Simulation summary

With rev-vdW-DF2//r²SCAN+rVV10, we obtain for the reaction [C4H11O3Si]* + Ru(tmm)(CO)3 → [C4H11O3Si]Ru(tmm)(CO)2* + CO (Ru(tmm)(CO)3 = tricarbonyl(trimethylenemethane)ruthenium) at a full inhibitor layer of butyltrihydroxysilane (bound by Si(nBu)(OH)3 → SiC4H11O3* + H*; 2.8 per nm²), less one molecule per cell, on methylated amorphous SiO2 with 2.8 Si-CH3/nm² and 1.4 OH/nm² (model of SiOCH) (1.45 nm² cell) (remark: not checked against measurements; an unconfirmed saddle; one patch of a glass that a learned potential made; the slab may have a lower form) an E_TS relative to the separated reactants of 1.26 eV and an activation barrier relative to the adsorbed state of 1.94 eV.